Calculated properties

The reaction O-H* + SbBr3 → O-SbBr2* + HBr (first ligand exchange) on α-cristobalite SiO2(101) with 4.9 single silanols per nm² (1.63 nm² cell) was studied in r2SCAN+rVV10, where its length of the newly formed Sb-O bond in the product equals 1.93 Å.